Computed values

## In₂Ta₃S₆ (indium tantalum sulfide) [P321]
DFT (r2SCAN) results
net magnetization: 0.00 μB/atom

## BaGa₂Se₄ (barium gallium selenide) [I422]
r2SCAN+rVV10 results
net magnetization: 0.00 μB/atom

## Li₁₁Ti₂₄N₃₆ (lithium titanium nitride) [Pmmm]
DFT (r2SCAN) results
net magnetization: 0.00 μB/atom

## ScNb₂N₃ (scandium niobium nitride) [C2/m]
DFT (r2SCAN) results
net magnetization: 0.00 μB/atom

## Bi2Si3S9 [P63/m]
HSE06+D3 results
net magnetization: 0.00 μB/atom

## SnNF [P-3m1]
vdW-DF-cx results
net magnetization: 0.00 μB/atom

## CaY₁₂Zr₂TcO₂₄ [R-3]
DFT (r2SCAN) results
remark: the magnetic order is undecided
net magnetization: 0.03 μB/atom

## B2 TlBr
r2SCAN+rVV10 results
net magnetization: 0.00 μB/atom

## LiCuAl₂Ge₄N₈ [P1]
DFT (r2SCAN) results
net magnetization: 0.00 μB/atom

## Ca₃Zr₅O₁₃ (calcium zirconium oxide) [P-1]
DFT (r2SCAN) results
net magnetization: 0.00 μB/atom

## spinel Co₃O₄
r2SCAN+U results
net magnetization: 0.00 μB/atom

## BaMo₂O₅ (barium molybdenum oxide) [P2/m]
DFT (r2SCAN) results
remark: the magnetic order is undecided
net magnetization: 0.00 μB/atom

## SrLaGaTiO₆ [R3]
DFT (r2SCAN) results
net magnetization: 0.00 μB/atom

## Ca2PbF6 [P-6]
DFT (r2SCAN) results
net magnetization: 0.00 μB/atom

## Ca₃YSc₈O₁₆ (calcium yttrium scandium oxide) [Pm]
DFT (r2SCAN) results
net magnetization: 0.00 μB/atom

## Nd₂CuInS₅ (neodymium copper indium sulfide) [Pnma]
DFT (r2SCAN) results
remark: 4f moments left out
net magnetization: 0.00 μB/atom